{"compound": "GaGeIO6", "space_group": "P312", "method": "r2SCAN+rVV10", "formation energy from the elements [eV/atom]": -1.0}
{"compound": "Ag2AuCu3In3Y3", "space_group": "Imm2, orthorhombic", "method": "SOGGA", "formation energy from the elements [eV/atom]": -0.4}
{"compound": "sodium zinc phosphide NaZnP", "space_group": "P-6m2, hexagonal", "method": "r2SCAN meta-GGA", "formation energy from the elements [eV/atom]": -0.5}
{"compound": "magnesium yttrium scandium nitride MgY2ScN", "space_group": "P4/mmm, tetragonal", "method": "HSE06 hybrid DFT", "formation energy from the elements [eV/atom]": -0.8}
{"compound": "WTa2V3C3", "space_group": "P3m1", "method": "DFT (PBEsol)", "formation energy from the elements [eV/atom]": -0.5}
{"compound": "intermetallic Ta4CuGa", "space_group": "I422, tetragonal", "method": "DFT-LDA", "remark": "doubtful: it includes the strain energy of another functional's geometry", "formation energy from the elements [eV/atom]": -0.1}
{"compound": "magnesium hafnate", "space_group": "Cmcm, orthorhombic", "method": "DFT-LDA", "remark": "doubtful: it includes the strain energy of another functional's geometry", "formation energy from the elements [eV/atom]": -3.4}
{"compound": "CsYS2", "space_group": "P63/mmc", "method": "r2SCAN meta-GGA", "formation energy from the elements [eV/atom]": -2.2}
{"compound": "sodium manganese tin telluride Na2MnSnTe4", "space_group": "P-4, tetragonal", "method": "DFT-LDA", "remark": "doubtful: it includes the strain energy of another functional's geometry", "formation energy from the elements [eV/atom]": -0.3}
{"compound": "CrF6Sb", "space_group": "R-3, rhombohedral", "method": "r2SCAN+rVV10", "formation energy from the elements [eV/atom]": -2.7}
{"compound": "intermetallic Rb2SrMgBi2", "space_group": "P-4m2, tetragonal", "method": "HSE06 hybrid DFT", "formation energy from the elements [eV/atom]": -0.7}
{"compound": "ordered In0.75Al0.25As", "space_group": "R3m, rhombohedral", "method": "HSE06 hybrid DFT", "formation energy from the elements [eV/atom]": -0.4}
{"compound": "intermetallic CaNiAg", "space_group": "Imma, orthorhombic", "method": "DFT-LDA", "remark": "doubtful: it includes the strain energy of another functional's geometry", "formation energy from the elements [eV/atom]": -0.1}
{"compound": "NiPtCu8", "space_group": "P4/m", "method": "PET-OMat-S (machine-learned potential)", "formation energy from the elements [eV/atom]": 0.0}
{"compound": "lithium silver gold oxide Li6AgAuO2", "space_group": "P-6m2, hexagonal", "method": "WC", "remark": "doubtful: it includes the strain energy of another functional's geometry", "formation energy from the elements [eV/atom]": -0.9}
{"compound": "Pb4SSe2Te", "space_group": "P4/mmm", "method": "r2SCAN meta-GGA", "formation energy from the elements [eV/atom]": -0.6}